Calculated properties

Na2CuO2 (sodium copper oxide) in No. 71, (0 1 0) face, 9.1 Å thin film by DFT (PBE) => vacuum work function 3.13 eV
fluorite-type Sn2Pt, (1 1 1) face, 14.9 Å thin film by DFT (PBE) (remark: doubtful: it includes the strain energy of another functional's geometry) => γ_surf 0.45 J/m2
MoTiSeTe3 in No. 156, Br incorporated on the Te sublattice (site 1 of 3), 1 out of 12 by DFT (LDA) => density of states within about 0.4 eV of the Fermi energy 0.455 states/eV per atom
HfNbO4 (hafnium niobium oxide) in No. 14 by BLYP (remark: doubtful: it includes the strain energy of another functional's geometry) => E_form -3.13 eV per atom